First-principles data

CsSc3HfS6 (P21/m) by r2SCAN -> surface energy of the lowest termination of the easiest face 0.20 J/m², work function of the lowest termination of the easiest face 0.77 eV
monoclinic Tl2HfO3 (P21, No. 4) by r2SCAN+rVV10 -> shear modulus 12 GPa, Young's modulus 32 GPa